Computed values

- Mg₂Sn₂As₃P [C2]: r2SCAN volume 27 Å³/atom
- MgCo₂O₄ (210) [Fd-3m], spin-paired calculation: r2SCAN (remark: may be polar) surface energy 2.4 J/m2
- Nd₅ZnSe₄ [I4/m]: r2SCAN, with independent particles film's extinction coefficient k at 365 nm 0.98, film's refractive index n at 365 nm 1.88
- CaBi2O6 [P-31m], temperature: 300: HSE06 lattice thermal conductivity in its best direction at 300 K by the Boltzmann equation in HSE06 8.04 W/(m K), mean lattice thermal conductivity with one isotope of each element at 300 K by the Boltzmann equation in HSE06 6.52 W/(m K), share of the heat-carrying phonons' scattering that is by four-phonon collisions at 300 K by the Boltzmann equation in HSE06 4.6 %, free path beyond which half of the heat is carried at 300 K by the Boltzmann equation in HSE06 34.6 nm, lattice thermal conductivity along a at 300 K by the Boltzmann equation in HSE06 8.04 W/(m K), lattice thermal conductivity along b at 300 K by the Boltzmann equation in HSE06 8.04 W/(m K)
- Ba2CuS3 [Cmcm]: r2SCAN (remark: the magnetic order is undecided) largest atomic moment 0.23 μB, magnetisation 0.00 T, size of the spin polarisation at Fermi level 0.00 %, lead of parallel spins over the best other order -2 meV per magnetic atom
- RbSr₂BiO₅ [Immm]: HSE06 theoretical least direct gap 2.87 eV
- Ca5GeSi2 [I4/mcm]: r2SCAN density 2.52 g/cm³, energy above competing phases -3 meV/atom, cohesive energy 3.59 eV/atom, states at Fermi level 0.23 per eV per atom
- SiTeS [P2₁/c]: r2SCAN+rVV10 lattice thermal conductivity in its best direction at 300 K by the Boltzmann equation in r2SCAN 3.23 W/(m K)
- Bi₃B₅O₁₂ [Pnma]: HSE06+D3 energy of formation -2.1 eV/atom
- CaCu₂In [Fm-3m]: r2SCAN net moment 0.0 μB/atom
- Cs4FeMo3O12 [Cc]: r2SCAN+U, with HSE06's ε∞ largest coupling of a longitudinal thickness vibration 0.8 %, largest harvesting figure e31,f²/ε 1.0 GPa
- AgCuZnSiSe₄ [I-4]: strained cells' levels (r2SCAN, without spin-orbit coupling) holes' deformation potential 2.1 eV